Calculated properties

r²SCAN predicts that TiNbNi2Al4 [Pmm2] has an E_f of -0.4 eV per atom.
PET-OMat-S+D3(BJ) (machine-learned potential) predicts that Sb2Ga3As5 [Imm2] has an E_f of -0.1 eV per atom.
HSE06 gives ZrSn2S3Te3 [P3m1] (remark: doubtful: it includes the strain energy of another functional's geometry) an E_f of -0.6 eV per atom.
LAK gives CoPt7Si2 [I4/mmm] (remark: doubtful: it includes the strain energy of another functional's geometry) an E_f of -0.5 eV per atom.
r²SCAN predicts that B4N2PSb [Cm] has an E_f of 0.0 eV per atom.
r²SCAN gives GaPdBa [P2_1/c] an E_f of -0.7 eV per atom.
HSE06 predicts that AlSiGe2C3N [Pm] has an E_f of -0.2 eV per atom.
PBEsol predicts that Mg2ZnGeO4 [C2/m] has an E_f of -1.9 eV per atom.
PBEsol gives Nb4ZrN5 [C2/m] an E_f of -1.4 eV per atom.
PBEsol predicts that Pb4N2HBr [R-3m] has an E_f of 0.2 eV per atom.
r2SCAN+rVV10 predicts that CoW6Ta [P4/mmm] has an E_f of 0.1 eV per atom.
vdW-DF2 gives Mo3AlC2 [P63/mmc] (remark: doubtful: it includes the strain energy of another functional's geometry) an E_f of 0.0 eV per atom.
PBEsol predicts that Li6AuCu3 [C2] has an E_f of -0.1 eV per atom.
LDA predicts that Zr6CSb [R-3] has an E_f of -0.4 eV per atom.
PET-OMat-S (machine-learned potential) gives Sr2LiAuIn4 [Amm2] an E_f of -0.5 eV per atom.
HSE06 predicts that TaPd [P4/mmm] has an E_f of -0.4 eV per atom.
r2SCAN-L gives SnCo4Fe8Ge3 [P-43m] (remark: doubtful: it includes the strain energy of another functional's geometry) an E_f of -0.1 eV per atom.
revTPSS gives CuNCO [Cm] (remark: doubtful: it includes the strain energy of another functional's geometry) an E_f of -0.1 eV per atom.
TPSS predicts that Zn5SrP4 [P-3m1] (remark: doubtful: it includes the strain energy of another functional's geometry) has an E_f of -0.4 eV per atom.
MACE-MPA-0 (machine-learned potential) predicts that Cu3Pt2Co2 [C2/m] has an E_f of 0.0 eV per atom.
vdW-DF-cx predicts that LiPd3La4 [Pmm2] (remark: doubtful: it includes the strain energy of another functional's geometry) has an E_f of -0.5 eV per atom.
rVV10 gives Pd2S3 [R-3m] an E_f of -0.3 eV per atom.
PBEsol predicts that ReNa2RbO4 [I-4] has an E_f of -1.6 eV per atom.
HSE06 gives Ru6PtNi2 [P-3m1] an E_f of 0.2 eV per atom.